{"formula": "adsorbate-free Cu(111)", "case": "surface Cu atom (bonded to 9 Cu, and to Br of the adsorbate; level with the adsorbate-free surface's top heavy atom; one of 3 alike) beside reacted HBr (split into Br (on Cu) and H (on Cu)), at a coverage of 1.14/nm²", "xc": "r2SCAN on r2SCAN+rVV10 geometries", "remark": "other products may be lower", "initial-state Bader charge of Cu (no core hole) [e]": 0.10, "Bader charge of Cu with the core hole (hole charge included) [e]": 0.60, "peak-to-peak variation of the initial-state copper 2p3/2 shift among like atoms [eV]": 0.05}
{"formula": "amorphous In-Ga-O with In:Ga = 1:5", "case": "Ga atom (bonded to 4 O at 1.84 to 1.90 Å), sample 1, generated by quenching, no defect introduced", "xc": "LAK on r2SCAN geometries", "remark": "such values missed their lab check; a learned potential made the glass", "⁷¹Ga C_Q [MHz]": 20.5}
{"formula": "CrB-type yttrium monosilicide", "xc": "RPBE", "remark": "not checked against measurements", "ballistic conductance per unit area across the (111) plane [×10¹⁵ S/m²]": 0.516, "direction-averaged specific Sharvin conductance [×10¹⁵ S/m²]": 0.422}
{"formula": "zinc-blende AlAs", "sg": "F-43m", "case": "Er on Al's site, with the pure elements as reservoirs", "xc": "DFT-HSE06", "remark": "the guest's 4f shell is frozen; not checked against measurements", "defect formation energy E^f for a mid-gap Fermi level [eV]": -0.11, "favoured charge state with the Fermi energy at the middle of the band gap [e]": 0.00, "defect formation energy at the valence band maximum (q = 0) [eV]": -0.11}
{"formula": "clean molybdenum (110) surface", "case": "reaction Mo(NtBu)2(NMe2)2 → Mo(NtBu)2(NMe2)* + NMe2* (Mo(NtBu)2(NMe2)2 = bis(tert-butylimido)bis(dimethylamido)molybdenum) at a full inhibitor layer of acetic acid (bound by AcOH → C2H3O* + O* + ½ H2; 3.9 per nm²), 1.54 nm² supercell", "xc": "optB88-vdW//r2SCAN+rVV10", "remark": "not checked against measurements", "ΔE, separated reactants → adsorbed products [eV]": 0.51}
{"formula": "single-layer InSe stacked on polar single-layer Ga2Te3 with the α-In2Se3 structure", "case": "1×1 on 1×1 supercell, polar layer strained to match, polarization pointing away from InSe, which sits on the sixfold-coordinated side", "xc": "rev-vdW-DF2", "remark": "not checked against measurements; rough, as the gap is nearly or fully closed", "calculated VBM–CBM gap [eV]": 0.01}
{"formula": "beta-silicon nitride", "sg": "No. 176", "case": "substitutional Au on the Si site (Au_{Si}), total magnetization (μB): 0 for q = -1, 1 for q = -2, metastable minimum for q = -1", "xc": "DFT-HSE06", "configuration coordinate displacement ΔQ for the -1/-2 transition [amu^½ Å]": 2.30, "ΔR_max between charge states -1 and -2 [Å]": 0.20}
{"formula": "gas-phase bond fission of SnF4(CO) yielding SnF3(CO) + F", "xc": "PBE0-D3(BJ)//ωB97X-D3(BJ)", "remark": "not checked against measurements", "0 K bond dissociation energy [eV]": 4.50}
{"formula": "gaseous MoO2Me⁻", "case": "anion of: methyldioxomolybdenum", "xc": "ωB97M-V//ωB97X-D3(BJ)", "remark": "a ground state's spin is unsure", "ground state multiplicity M": 3}
{"formula": "an O vacancy with added S near the interface of amorphous HfO2 on amorphous InGa3Zn2O8", "case": "0.7 Å into the amorphous InGa3Zn2O8 from interface 1", "xc": "DFT-r2SCAN", "remark": "one site in one model; one charge is only metastable; the glass itself may hold the carrier; includes a wider rearrangement of the stack; the same calculation in HSE06 missed its lab check", "(+2/+1) charge transition level above the VBM of amorphous InGa3Zn2O8 [eV]": 2.05}
{"formula": "gaseous Rh(EtCp)(C2H4)2", "xc": "ωB97M-V//PBE0-D3(BJ)", "electronic ground-state spin multiplicity": 1}
{"formula": "amorphous In-Ga-Zn-O (In:Ga:Zn = 4:2:3)", "case": "In atom (bonded to 4 O; to 5 O without the defect; 3.74 Å from the defect) at an O vacancy (charge +2; the missing O was bonded to 2 In, 1 Ga and 1 Zn; nearest metals Zn at 2.0 Å, In at 2.3 Å, In at 2.4 Å, Ga at 2.5 Å and Ga at 2.7 Å)", "xc": "LAK on r2SCAN geometries", "remark": "such values missed their lab check, which had only other elements; a learned potential made the glass", "QCC C_Q for In-115 [MHz]": 171}